Simulation summary

Ir (Fm-3m), cleavage through a sheet of Ca on Ir sites in the (111) plane, 3.91 Ca per nm² or 1 per 4 primitive cells of the plane, neutral cell, cut between atomic planes 2.22 Å apart by DFT (r2SCAN) (remark: not checked against measurements) -> change in unrelaxed cleavage energy per Ca atom with respect to the pristine crystal -0.56 eV, critical cleavage stress σ_c for rigid separation 37.0 GPa, change in peak cohesive stress (σ_max − σ_max,pure)/σ_max,pure -13.0 %